First-principles data

Task: estimate the vdW-DF2 result for adsorption of WCl₅ on Ta-terminated θ-TaN(0001) (bare) (associative (non-dissociative) adsorption at 1.12 nm⁻²) (remark: partly dissociated, with a bond stretched by over 18%; the surface is metastable, as it has a lower form; at best metastable, as a reacted form is lower in r2SCAN+rVV10).
Answer: minimum W-Ta distance between adsorbate W and surface Ta 2.68 angstrom